Within RPBE, InAs (space group F-43m) (in shear on (111) along [11-2], other stresses relaxed) is found to have a shear component of the Cauchy stress at an imposed shear strain of 21% of 2.80 GPa, a shear component of the Cauchy stress at an imposed shear strain of 24.5% of 3.02 GPa, a shear component of the Cauchy stress at an imposed shear strain of 28% of 3.20 GPa, a shear component of the Cauchy stress at an imposed shear strain of 31.5% of 3.33 GPa, a shear component of the Cauchy stress at an imposed shear strain of 35% of 3.40 GPa and a shear component of the Cauchy stress at an imposed shear strain of 38.5% of 3.39 GPa.